DFT results

| compound | symmetry | theory | elastic constant C11 [GPa] | elastic constant C12 [GPa] | elastic constant C13 [GPa] | elastic constant C22 [GPa] | elastic constant C23 [GPa] | elastic constant C33 [GPa] |
|---|---|---|---|---|---|---|---|---|
| Al₄Cu₂Zr | P2₁/m, monoclinic | r²SCAN | 159 | 68.3 | 84.4 | 241 | 61.3 | 230 |